Calculated properties

r2SCAN+rVV10//rev-vdW-DF2 run on AlFI₂* dissociation to AlFI* + I* on the NiAl(110) surface exposing both Al and Ni (remark: this method puts whole depositions too far uphill; a bond is so stretched that an adsorbate may be little more than its pieces) finished: reaction energy at infinite separation of the adsorbed species = -0.07 eV
ωB97M-V//r2SCAN+rVV10 run on methylated a-SiO₂ (SiOCH model) with 2.8 Si-CH₃ and 1.4 OH per nm², reaction Ru(dmbd)(CO)3 → Ru(dmbd)(CO)2* + CO (Ru(dmbd)(CO)3 = tricarbonyl(2,3-dimethylbutadiene)ruthenium) at a full inhibitor layer of bis(dimethylamino)dimethylsilane (bound by SiMe2(NMe2)2 + H* → SiC4H12N* + C2H7N; 0.7 per nm²), lateral cell area: 1.45 nm² (remark: not checked against measurements; a spectator ligand has slipped on or left its metal; one patch of a glass that a learned potential made; the slab may have a lower form) finished: overall reaction energy, separated reactants to separated products = 2.01 eV
rev-vdW-DF2//r2SCAN+rVV10 run on amorphous TiO2 with 4.1 OH per nm², reaction O-[C4H12NSi]* + Hf(NMe2)4 → O-Hf(NMe2)3* + [C4H12NSi]NMe2* (Hf(NMe2)4 = tetrakis(dimethylamido)hafnium) at a full inhibitor layer of bis(dimethylamino)dimethylsilane (bound by SiMe2(NMe2)2 + H* → SiC4H12N* + C2H7N; 2.0 per nm²), 1.46 nm² cell (remark: not checked against measurements; one patch of a glass that a learned potential made) finished: adsorbed-product state energy with respect to the isolated reactants = -0.47 eV
optB88-vdW//rev-vdW-DF2 run on the reaction star-C4* → CCC* + C* on Co/Si-terminated CoSi(100), star-C4: three bare carbon atoms around a fourth (remark: not checked against measurements; the surface itself rearranges) finished: reaction energy at infinite separation of the adsorbed species = 0.15 eV
rev-vdW-DF2//r2SCAN+rVV10 run on a-Al₂O₃ slab with 7.2 surface OH per nm², reaction O-H* + AlMe3 → O-AlMe2* + CH4 (AlMe3 = trimethylaluminium) at a full inhibitor layer of acetic acid (bound by AcOH + OH* → C2H3O2* + H2O; 5.4 per nm²), less one molecule per cell,, lateral cell area: 1.11 nm² (remark: not checked against measurements; one patch of a glass that a learned potential made; the reference layer relaxed to a lower form; the slab has a lower form) finished: adsorbed-product state energy with respect to the isolated reactants = -2.15 eV, overall reaction energy, separated reactants to separated products = -2.04 eV
optB88-vdW//rev-vdW-DF2 run on reaction Ti(CH3CH(CH3)O)2* → Ti(CH3CH(CH3)O)* + CH3CH(CH3)O* on Si-terminated C49-TiSi2(021) (axes a < c < b) (remark: this method puts whole depositions too far uphill; the surface itself rearranges) finished: reaction energy at infinite separation of the adsorbed species = -0.13 eV
rev-vdW-DF2 run on the reaction Ir(hfac)(CO)2* + O* → Ir(CF3C(O)CC(CF3)O)(CO)2* + OH* on Ir(111), hfac: hexafluoroacetylacetonate (remark: this method puts whole depositions too far uphill) finished: reaction energy at infinite separation of the adsorbed species = 0.16 eV
r2SCAN+rVV10//rev-vdW-DF2 run on reaction of adsorbed Ti(CH₃CH(CH₂)CH₃)Cl₃ with adsorbed H to give adsorbed TiCl₃ and CH₃CH(CH₃)CH₃ on Al-terminated Al₃Ti(110) (remark: this method puts whole depositions too far uphill; may include the slab's own magnetism) finished: reaction energy at infinite separation of the adsorbed species = -0.38 eV
HSE06-D3(BJ)//r2SCAN+rVV10 run on hydroxylated monoclinic-phase HfO₂ (001), bridging OH site density 7.6 per nm², reaction O-H* + TaCl5 → O-TaCl4* + HCl (first ligand exchange), 1.06 nm² slab cell (remark: not checked against measurements; other bonds change too) finished: reaction energy ΔE, separated reactants → separated products = -2.08 eV, energy of the adsorbed products relative to the separated reactants, before desorption = -2.62 eV, product desorption energy = 0.54 eV
optB88-vdW//rev-vdW-DF2 run on reaction Ru(EtCp)(dmpd)* → Ru(CH3C(CH2)CHC(CH2)CH2)(EtCp)* + H* on Ru(10-15), dmpd: 2,4-dimethylpentadienyl (remark: this method puts whole depositions too far uphill) finished: reaction energy at infinite separation of the adsorbed species = -1.24 eV
rev-vdW-DF2 run on reaction dmap* → CH3N(CH3)CH2C(CH3)O* + H* on Ni(111), dmap: 1-dimethylamino-2-propoxide (remark: not checked against measurements) finished: reaction energy at infinite separation of the adsorbed species = 0.16 eV
optB88-vdW//rev-vdW-DF2 run on COH(a) → OH(a) + C(a) on the copper (111) surface (remark: not checked against measurements) finished: reaction energy at infinite separation of the adsorbed species = 0.95 eV